Computed values

r2SCAN gives Ag2CaGe2 (I4/mmm) (+3% isotropic strain within the (001) plane) a cell parameter a of 4.449 angstrom, a c lattice constant of 10.62 angstrom, a mass density of 6.340 g/cm³, a mean NN distance of 2.698 angstrom, a shortest Ca–X distance (X in the first shell) of 3.368 angstrom and a longest Ca–neighbour distance in the first coordination sphere of 3.463 angstrom. Experiment gives unstrained Ag2CaGe2 (ThCr2Si2 type, I4/mmm) a = 4.33, c = 10.93 Å. HSE06+D3 predicts that C6H16Ga2Cl4N2 (P-1) (at the lattice parameters of C6H16Al2Cl4N2) has a computed band gap of 6.2 eV. r2SCAN+D3(BJ) gives Cu2SnGeO6 (Pmm2) (-1.5% biaxial strain in the (001) plane, other dimensions held) a N(E) within ~0.2 eV of EF of 0.469 states/eV per atom, an energy difference ΔE with respect to the unstrained lattice of 4.791 meV per atom and an average in-plane stress (tensile positive) of -3.841 GPa. PBEsol gives RbTaCl6 (C2/m) (remark: doubtful: it relaxed to a cell whose proportions differ from the given one's by over 8%) a volume of 28 Å3/atom. OFR2 predicts that ordered In2Se0.5S0.5 (R-3m) (pressure: 2 GPa) has a computed band gap of 0.0 eV. PBEsol predicts that BiIn2Pd4Zr4Sb (I-4) (+1.5% isotropic strain within the (001) plane) has an energy difference ΔE with respect to the unstrained lattice of 5.514 meV per atom and an average in-plane stress (tensile positive) of 2.754 GPa. LDA gives CSe2 (P4_2/mnm) an electron effective mass m* of 0.64 m_e. AM05 gives Cu5Au6 (Immm) a N(E) within ~0.4 eV of EF of 0.287 states/eV per atom.